Ta2WRh [Fm-3m]; MS2; theoretical band gap: 0.00 eV
BeCd3S4 [No. 121]; HSE06; theoretical band gap: 2.74 eV
Ru2CuAl [No. 123]; rev-vdW-DF2; theoretical band gap: 0.00 eV
TaRhNi4 [No. 216], +1.5% biaxial strain parallel to (001), zero out-of-plane strain; PBEsol; theoretical band gap: 0.00 eV
10H-ZnS, -2.4% biaxial strain parallel to (0001); HSEsol; theoretical band gap: 3.27 eV; vs observed: ZnS (sphalerite, F-43m): band gap = 3.8 eV (p-type)
CaMg2NAs [P4/mmm]; MN15; theoretical band gap: 2.29 eV
AgF2H [No. 194], applied [1-100]–[0001] shear of +3%; HSE06; theoretical band gap: 3.60 eV
Hg2Zn2STe3 [No. 6], pressure: 2 GPa; HSEsol; theoretical band gap: 0.19 eV
SrAl2S4 [No. 97]; r²SCAN; theoretical band gap: 4.34 eV
Mo6IrCu [No. 200]; HISS; theoretical band gap: 0.00 eV
SbAsS3 [No. 31]; DSH; theoretical band gap: 1.66 eV; vs observed: SbAsS3 (amorphous): optical gap = 1.93 eV (film, 298 K, indirect allowed Tauc fit, as-prepared, optical transmission)
Bi4Se2S [No. 166], pressure: 4.5 GPa; rVV10; theoretical band gap: 0.00 eV
Al4NPAs2 [No. 111], -2% biaxial strain parallel to (001); PBEsol; theoretical band gap: 0.00 eV
PtNiRu2 [P4/mmm]; HSE06; theoretical band gap: 0.00 eV
Sc2InN3 [No. 164], +0.5% strain applied along the [0001] axis; WC; theoretical band gap: 0.94 eV
ZnInPS [No. 160]; HSE06; theoretical band gap: 1.70 eV
In3Al2AsSb4 [No. 160], pressure: 2 GPa; HSE12; theoretical band gap: 0.65 eV
Cs2CaCl4 [I4/mmm]; LDA; theoretical band gap: 5.08 eV
Rb2AgAsF6 [No. 225]; N12; theoretical band gap: 2.65 eV
CaLaLiS3 [No. 12], cell parameters taken from CaYLiS3; HSE06; theoretical band gap: 2.05 eV
Bi2ScInO [P4/mmm]; OFR2; theoretical band gap: 0.00 eV
ScZrW4 [No. 216], -1.5% biaxial strain parallel to (111); r²SCAN; theoretical band gap: 0.00 eV
ordered Sr0.5Ca0.5O [No. 123]; DD-r2SCANH; theoretical band gap: 6.30 eV
EuPo [No. 225]; HSE06 (remark: doubtful); theoretical band gap: 1.12 eV
CdTa2O6 [No. 12]; HSE06; theoretical band gap: 5.45 eV
SrCa3Mg6Ga2 [No. 160]; HSE06; theoretical band gap: 0.00 eV
2H-CrS2; HSE06+D3; theoretical band gap: 1.29 eV
BaMgZnGa2 [No. 22]; HISS; theoretical band gap: 0.00 eV
LiAgIn2S4 [No. 82]; HSE06; theoretical band gap: 2.41 eV
Sr2MnO2Cl2 [No. 139]; HSE06; theoretical band gap: 1.38 eV
Sn2OBr2 [No. 12]; HSE06; theoretical band gap: 3.01 eV
LaPtSn [No. 187], -2.4% biaxial strain parallel to (11-20); r²SCAN; theoretical band gap: 0.00 eV